When thermal ALD of CoSi2 on Co/Si-terminated CoSi2(110) from Co(Me-amd)2, then Si2Cl6, then H2 (doses: 10 Pa for 2 s then 100 Pa for 10 s then 100 Pa for 10 s, with 5 s purges, Me-amd: N,N'-dimethylacetamidinate) is calculated with a mean-field microkinetic model on r²SCAN+rVV10//rev-vdW-DF2 (worse than guessing on published processes) (remark: this model missed its lab check; the model has no sink for the precursor's carbon, so any that stays limits growth; the precursor may be bound too weakly, as this method favours another spin; self-limited growth, off the film's composition), the net Co GPC at 400 °C is 2.3 atoms/nm² and the net Si GPC at 400 °C is 2.3 atoms/nm².

When the Co₂(CO)₈/N₂O thermal ALD process for Co on Co(0001) (doses: 10 Pa for 2 s then 100 Pa for 10 s, with 5 s purges) is calculated with a mean-field microkinetic model on rev-vdW-DF2 (worse than guessing on published processes) (remark: this model missed its lab check; may miss an oxide, with no Hubbard U; the model has no sink for the precursor's carbon, so any that stays limits growth; unlimited, CVD-like growth from an endless supply of gas), the net Co GPC at 100 °C is 31 atoms/nm².